Calculated properties

When gaseous LiF (name: lithium fluoride) is calculated with B2GP-PLYP-D3(BJ)//ωB97X-D3(BJ) (remark: not checked against measurements), the vertical ionization energy is 11.54 eV, the adiabatic ionization energy is 11.00 eV, the vertical electron affinity is 0.33 eV and the anion vertical detachment energy is 0.38 eV. We ran transition-state theory on rev-vdW-DF2//r²SCAN+rVV10 on the reaction Hf(NMe2)4 → C8H23HfN4* + H* (by C-H scission; Hf(NMe2)4 = tetrakis(dimethylamido)hafnium) at a full inhibitor layer of butanethiol (bound by BuSH → C4H9S* + ½ H2; 5.6 per nm²) on clean Cu(110) surface (at a gas pressure of 10 Pa, in a 1.08 nm² simulation cell) (remark: not checked against measurements; a surface atom is drawn up, over an unknown barrier; from a constrained structure, not a true saddle; the final products' energy is unknown; the inhibitors move aside, over an unknown barrier; with estimated vibrations) and found that its log10 of the net rate per site in s⁻¹, ignoring competing reactions (150 °C) is -43.6, its log10 of the net rate per site in s⁻¹, ignoring competing reactions (250 °C) is -36.3 and its log10 of the net rate per site in s⁻¹, ignoring competing reactions (350 °C) is -31.3. We ran rev-vdW-DF2 on SiHOH(a) → SiOH(a) + H(a) on the Si-terminated (112) face of the tetragonal polymorph of MoSi₂ (remark: this method missed its lab check) and found that its activation barrier from the adsorbed reactant is 0.67 eV. When SiMe3(NHSiMe3) adsorbed on Ru(0001), with a full layer of H in fcc hollows (coverage 0.99 per nm², intact) is calculated with r²SCAN+rVV10, the net Bader charge on the adsorbate is -0.02 e and the work function change on adsorption is -0.01 eV. We ran LAK on r²SCAN geometries on a Zn atom (bonded to 5 O; 3.29 Å from the defect) at interstitial H (charge +1; as a hydroxyl; nearest metals Zn at 2.5 Å, Zn at 2.6 Å, In at 2.6 Å, In at 2.6 Å and Zn at 2.8 Å) in amorphous InZnO_x (In/Zn = 1/2) (remark: such values missed their lab check; a learned potential made the glass) and found that its quadrupole coupling C_Q of ⁶⁷Zn is -18.0 MHz. We ran HSE06 on r²SCAN geometries on an O atom (bonded to 3 Ga and 1 Zn at 1.85 to 2.12 Å) in amorphous oxide with a metal composition of In:Ga:Zn = 1:3:2 (melt-quench model no. 3, without defects) (remark: such values missed their lab check; a learned potential made the glass) and found that its quadrupole coupling C_Q of ¹⁷O is 2.77 MHz. When one He atom in Si₄₀O₄₀N₁₈C₁₀H₁₄ model of amorphous SiOCN with 11 at.% hydrogen (at the bottleneck of one simulation cell, in a ring of 9 Si, 1 C, 3 N and 5 O atoms, centered 2.14 Å from the nearest atom of the unperturbed glass, shortest contact He–H 2.19 Å) is calculated with r²SCAN+rVV10 (remark: the glass is a bond-switching model), the length of the hop over the barrier is 8.1 Å, the largest net move of an atom of the glass in the hop over the barrier is 0.0 Å, the barrier of that single hop from its shallower side (at coarser settings) is 0.31 eV and the barrier of that single hop from its deeper side (at coarser settings) is 0.33 eV. When PCl3 adsorbed on bare (100)-oriented Si surface reconstructed into a p(2×2) pattern of tilted dimers (1.18 nm² surface unit cell) is calculated with HSE06-D3(BJ)//r²SCAN+rVV10 (remark: not checked against measurements), the molecular adsorption energy (negative if bound) is -1.28 eV.